With RPBE, we obtain for Zn migration along the Σ5 (310)[001] symmetric tilt grain boundary in fcc Cu (remark: the same calculation in r2SCAN missed its lab check) an energy of Zn in the substitutional position above its ground-state configuration there of 0.00 eV, an E(Zn_Cu + V_Cu pair) − E(most stable Zn state there) of 0.51 eV and an excess energy of interstitial or interstitialcy Zn over the most favorable Zn state there of 0.27 eV.